Computed values

Q: What does r2SCAN give for Cu4Zr (space group I4/m, No. 87)?
A: The absolute value of the nuclear quadrupole coupling constant of copper is 11.0 MHz and the highest ν_NQR(Cu) is 5.71 MHz.

Q: What does r2SCAN give for Al2CaSe2S2 (space group Cccm, No. 66)?
A: The absolute value of the nuclear quadrupole coupling constant of sulfur is 7.23 MHz and the highest ν_NQR(S) is 4.06 MHz.